DFT results

r²SCAN+rVV10 predicts that the band of the rock of CH3 bonded to C (the 4th highest in wavenumber of 5 such; one mode per cell) at the reacting site after the step O-SiMe3* + [AlMe2(OiPr)]2 → O-Al2Me3(OiPr)2* + SiMe4 (earlier: SiMe3(NMe2) binds at O-H and loses NMe2 as HNMe2) on SiO$_2$(101) (α-cristobalite, 4.9 single silanols/nm²) (computational cell 1.6 nm² in area) (remark: such values missed their lab check in r2SCAN+rVV10; the product may have lower forms) has a harmonic frequency ω of 516 1/cm and a harmonic band position after H → D exchange of 446 1/cm.